Decohesion at a (111) layer of lithium atoms substituting for copper in Cu [Fm-3m, No. 225] (Li coverage 4.52 atoms nm⁻² or 1 per 4 primitive 1×1 cells, no net cell charge, cleavage through a 2.06 Å interlayer gap) was studied in r²SCAN, where its rigid separation energy (at a rigid opening of 2.2 Å) equals 2.720 J/m² and its rigid separation energy (rigidly separated, far apart) equals 3.008 J/m².
Within r²SCAN, decohesion at a (111) layer of titanium atoms substituting for silicon in Si [Fd-3m, No. 227] (Ti coverage 1.95 atoms nm⁻² or 1 per 4 primitive 1×1 cells, no net cell charge, cleavage through a 2.36 Å interlayer gap) is found to have a rigid separation energy (at a rigid opening of 0.25 Å) of 0.231 J/m², a rigid separation energy (at a rigid opening of 0.45 Å) of 0.595 J/m², a rigid separation energy (at a rigid opening of 0.6 Å) of 0.899 J/m², a rigid separation energy (at a rigid opening of 0.65 Å) of 1.002 J/m², a rigid separation energy (at a rigid opening of 0.9 Å) of 1.498 J/m² and a rigid separation energy (at a rigid opening of 1.4 Å) of 2.306 J/m².